MgWPd6 (P4/mmm, No. 123), neutral magnesium-on-palladium antisite defect (next to 2 Mg, 8 Pd and 2 W), 32-site supercell, all Δμ = 0 relative to the elemental phases | DFT (r2SCAN) | formation energy 0.40 eV
TaRh2Al (I4/mmm, No. 139), neutral aluminum-on-rhodium antisite defect, 32-site supercell, all Δμ = 0 relative to the elemental phases | DFT-PBEsol | formation energy 1.75 eV
Ti12InSn3 (Pmmm, No. 47), neutral titanium monovacancy (site 3 of 5), 32-site supercell, all Δμ = 0 relative to the elemental phases | r²SCAN+SOC | formation energy 1.82 eV
Zr4InSiC2 (P-6m2), neutral Si-on-In antisite, 32-atom cell, from the pure elements | hybrid DFT (HSE06) (remark: doubtful: it includes the strain energy of another functional's geometry) | formation energy 0.37 eV
MoSiC2 (R3m, No. 160), neutral carbon-on-molybdenum antisite defect, 28-site supercell, all Δμ = 0 relative to the elemental phases | revTPSS (remark: doubtful: it includes the strain energy of another functional's geometry) | formation energy 1.94 eV
Ta2W2Ru (I4/mmm, No. 139), neutral ruthenium-on-tantalum antisite defect, 25-site supercell, all Δμ = 0 relative to the elemental phases | rMS-RPBEl (remark: doubtful: it includes the strain energy of another functional's geometry) | formation energy 1.22 eV
TiSn4S5Se5, neutral selenium monovacancy (site 4 of 5) in a sheet, 30-site supercell, all Δμ = 0 relative to the elemental phases | DFT-PBEsol (remark: doubtful: it relaxed to a cell whose proportions differ from the given one's by over 8%) | formation energy 1.19 eV
Ni3Cu2Ga (Cmmm), neutral Ga-on-Cu antisite, 36-atom cell, from the pure elements | DFT-PBEsol | formation energy -1.13 eV
TaMn4Ga (F-43m, No. 216), neutral gallium monovacancy, 24-site supercell, all Δμ = 0 relative to the elemental phases | DFT (r2SCAN) | formation energy 3.66 eV
MgZn7SeTe7 (Cm, No. 8), neutral tellurium monovacancy (site 7 of 7), 32-site supercell, all Δμ = 0 relative to the elemental phases | DFT-PBEsol (remark: doubtful: it relaxed to a cell whose proportions differ from the given one's by over 8%) | formation energy 3.07 eV
FeCo2PtNi4 (Pmmm, No. 47), neutral nickel-on-cobalt antisite defect, 32-site supercell, all Δμ = 0 relative to the elemental phases | r²SCAN+rVV10 | formation energy 0.01 eV
Mg3Cd2Zn3O8 (Cm, No. 8), neutral zinc monovacancy (site 2 of 3), 32-site supercell, all Δμ = 0 relative to the elemental phases | DFT (LDA) (remark: doubtful: it includes the strain energy of another functional's geometry) | formation energy 5.78 eV
Sc8P3S4 (C2/m), neutral P vacancy (site 2 of 2), 30-atom cell, from the pure elements | hybrid DFT (HSE06) (remark: doubtful: it includes the strain energy of another functional's geometry) | formation energy 3.76 eV
Y2Ir4Ge3Si (P-4m2, No. 115), neutral iridium monovacancy (site 1 of 3), 30-site supercell, all Δμ = 0 relative to the elemental phases | N12 (remark: doubtful: it includes the strain energy of another functional's geometry) | formation energy 2.02 eV
Sn2Ge5Se2Te5 (Cm, No. 8), neutral tellurium monovacancy (site 1 of 5), 42-site supercell, all Δμ = 0 relative to the elemental phases | hybrid DFT (HSE06) (remark: doubtful: it includes the strain energy of another functional's geometry) | formation energy 2.18 eV
BiGaSe3 (P-1, No. 2), neutral selenium monovacancy (next to 3 Bi), 30-site supercell, all Δμ = 0 relative to the elemental phases | DFT-PBEsol | formation energy 1.20 eV
Cd5ZnSe6 (P3m1, No. 156), neutral selenium monovacancy (site 5 of 6), 36-site supercell, all Δμ = 0 relative to the elemental phases | DFT (r2SCAN) | formation energy 3.10 eV
La4AgGa (P4/mcc, No. 124), neutral gallium-on-lanthanum antisite defect, 24-site supercell, all Δμ = 0 relative to the elemental phases | OFR2 (remark: doubtful: it includes the strain energy of another functional's geometry) | formation energy -0.07 eV
Sr2Au6Ge3 (P31m), neutral Au vacancy (3-fold site), 33-atom cell, from the pure elements | r²SCAN+SOC (remark: doubtful: it includes the strain energy of another functional's geometry) | formation energy 1.23 eV
GaAl5As4Sb2 (P2, No. 3), neutral gallium-on-arsenic antisite defect (site 1 of 3), 24-site supercell, all Δμ = 0 relative to the elemental phases | DFT-PBEsol (remark: doubtful) | formation energy 2.08 eV
Cs2LiBi (Cmcm, No. 63), neutral lithium self-interstitial, 32-site supercell, all Δμ = 0 relative to the elemental phases | r²SCAN+rVV10 | formation energy 0.98 eV
AuAgIn (P3m1), neutral Au vacancy (site 2 of 4), 48-atom cell, from the pure elements | DFT (LDA) (remark: doubtful: it includes the strain energy of another functional's geometry) | formation energy 0.95 eV
VAl4O7 (Cmcm), neutral O vacancy (site 3 of 3), 24-atom cell, from the pure elements | r²SCAN+D3(BJ)-ATM (remark: doubtful: it includes the strain energy of another functional's geometry) | formation energy 6.52 eV
Ta5Nb3C2N2 (P3m1, No. 156), neutral niobium monovacancy (site 2 of 3), 48-site supercell, all Δμ = 0 relative to the elemental phases | DFT-PBEsol | formation energy 3.45 eV
Mg2Cd2HgTe5 (C2), neutral Te vacancy (next to 1 Cd, 1 Hg and 2 Mg), 30-atom cell, from the pure elements | DFT (LDA) (remark: doubtful: it includes the strain energy of another functional's geometry) | formation energy 2.46 eV
Mn2Cl2BrI (Cm, No. 8), neutral chlorine monovacancy (site 2 of 2), 24-site supercell, all Δμ = 0 relative to the elemental phases | PET-OMat-S (machine-learned potential) (remark: doubtful: it includes the strain energy of another functional's geometry) | formation energy 3.20 eV
Ta2Nb4As3P3 (Imm2, No. 44), neutral tantalum monovacancy (next to 2 As and 4 P), 48-site supercell, all Δμ = 0 relative to the elemental phases | DFT (LDA) (remark: doubtful: it includes the strain energy of another functional's geometry) | formation energy 4.05 eV
Mg3Y3Au2Cu (P31m), neutral Cu-on-Mg antisite, 27-atom cell, from the pure elements | DFT-PBEsol | formation energy 0.39 eV
Pb6STe5 (P-1, No. 2), neutral sulfur-on-tellurium antisite defect (site 3 of 3), 24-site supercell, all Δμ = 0 relative to the elemental phases | DFT (r2SCAN) | formation energy -0.15 eV
Ni, neutral vacancy, 27-site supercell, all Δμ = 0 relative to the elemental phases | DFT (r2SCAN) | formation energy 1.55 eV; vs lab value: Ni (Fm-3m): vacancy formation energy = 1.6 eV (monovacancy formation enthalpy, quenching)
AuSbOS (P21, No. 4), neutral sulfur monovacancy (3-fold site), 32-site supercell, all Δμ = 0 relative to the elemental phases | PET-MAD-S 1.6 (machine-learned potential) | formation energy 1.24 eV
Ba5Ca (Amm2, No. 38), neutral calcium monovacancy, supercell of 36 atoms, under calcium-rich conditions | DFT (r2SCAN) | formation energy 1.00 eV